DFT results

LaZn3 (space group Cmcm) by r2SCAN -> unscreened free-carrier plasma energy ħω_p 3.64 eV, minimum unscreened plasma energy over polarizations 3.36 eV, lowest plasmon energy 12.45 eV, plasmonic quality factor −ε_1/ε_2 at 633 nm 0.16, fraction of incident sunlight absorbed by an opaque specimen 37 %, T_vis of a 10 nm film 17 %